First-principles data

1. CaGeMg in P4/nmm, No. 129: DFT-r2SCAN average volume per atom 24 A^3/atom
2. BiCdI6Rb in P312, No. 149: PBEsol+D3 average volume per atom 43 A^3/atom
3. CdHg2MgTe4 in I-42m, No. 121: DFT-PBEsol (remark: doubtful: the gap is so narrow that the bands may be inverted) electron effective mass 0.03 m0
4. Ta4V2N3 in C2/m: DFT-r2SCAN density of states within about 0.4 eV of the Fermi energy 0.500 states/eV per atom, maximum zone-centre phonon frequency ω_max of the modelled cell 657.0 cm^-1, formation energy referenced to the P-31m phases of Ta2N and V2N 32.75 meV/atom
5. AlMgZr2 in I4/mmm, No. 139: DFT-r2SCAN phonon-limited in-plane resistivity ρab at 300 K 32.33 uOhm cm, c-axis ρe-ph at 300 K 85.77 uOhm cm, electron-phonon coupling strength λ 0.631, electronic mean free path ℓ at 300 K 3.250 nm
6. half-Heusler GaPtTa: DD-RSH-CAM theoretical E_gap 1.2 eV
7. Al2GaHf in P4/mmm, No. 123: PET-OMat-S (machine-learned potential) (remark: without LO-TO splitting) highest-frequency Γ mode without LO–TO splitting 296 cm^-1
8. Cd3HgSeTe3 in Amm2: DFT (LDA) average volume per atom 26 A^3/atom